Crystal & Space group & Theory & Mean Bader charge on lanthanum atoms [e] & Mean Bader charge on gold atoms [e] & Mean Bader charge on zinc atoms [e] \\
\hline
orthorhombic LaAu2Zn4 & Cmmm, No. 65 & DFT (r2SCAN) & 1.70 & -1.09 & 0.12 \\